Calculated properties

According to DFT-r2SCAN, LaPdCuZn (R3m) (under biaxial strain of -1.2% in the (11-20) plane) has a lattice constant a of 4.332 Å, a lattice constant c of 14.44 Å, a density of 7.854 g/cm³, a mean distance to the nearest neighbour of 2.641 Å, a shortest distance from Cu to its first shell of neighbours of 2.533 Å and a longest distance from Cu to its first shell of neighbours of 3.155 Å.
According to r2SCAN+D3(BJ), GaTeH (P1) has a lattice constant a of 4.068 Å, a lattice constant b of 4.068 Å, a lattice constant c of 10.66 Å, a density of 4.311 g/cm³, a mean distance to the nearest neighbour of 1.944 Å and a mean distance from Te to its 3 nearest neighbours of 2.663 Å.
Experiment gives unstrained Nb (cubic, Im-3m) a density of 8.57 g/cm³ (298 K). At the DFT-PBEsol level, Nb (Fddd) (+1.5% biaxial strain in the (010) plane) shows a lattice constant a of 2.774 Å, a lattice constant b of 5.241 Å, a lattice constant c of 9.929 Å, a density of 8.551 g/cm³, a mean distance to the nearest neighbour of 2.774 Å and a shortest distance from Nb to its first shell of neighbours of 2.774 Å.
According to DFT-r2SCAN, ScRhAu2 (P4/mmm) (-1.5% uniaxial strain along [110]) has a lattice constant a of 3.943 Å, a lattice constant c of 4.240 Å, a density of 13.65 g/cm³, a mean distance to the nearest neighbour of 2.756 Å, a shortest distance from Au to its first shell of neighbours of 2.756 Å and a longest distance from Au to its first shell of neighbours of 2.895 Å.